InHBrI (No. 156) by r²SCAN+D3(BJ) -> formation energy from the elements -0.30 eV per atom
LiNbO3-type ZnGeO3 (R3c), at 1.5 GPa by PBEsol -> volume per atom 9.5 Å³ per atom
Bi2Ir2O7 (No. 227) by PET-OMat-S (machine-learned potential) -> volume per atom 12.9 Å³ per atom
C14H24N2NiO15P4 (C2/c), +2% biaxial strain in the (001) plane, other dimensions held by LDA -> maximum local spin moment 1.534 Bohr magnetons
C5H4N2O3Se2 (No. 2) by rVV10 -> calculated smallest direct gap 2.192 eV
Sr2FeNbO6 (No. 12), +2.4% uniaxial deformation along [010], cell otherwise fixed by r2SCAN (remark: not the ground state) -> maximum local spin moment 4.067 Bohr magnetons, strain energy E_s 6.272 meV per atom, uniaxial stress σ (positive in tension) 6.539 GPa
ordered CrSCl0.5I0.5 (No. 25) by r²SCAN+SOC -> net spin moment 1.00 μB per atom
SbP5 (No. 8), biaxially strained by -3% in the (001) plane by rev-vdW-DF2 -> average DOS within approximately ±0.2 eV of the Fermi level 0.179 states/eV per atom, strain energy E_s 15.60 meV per atom, average in-plane stress (σ_xx + σ_yy)/2 (tensile > 0) -4.152 GPa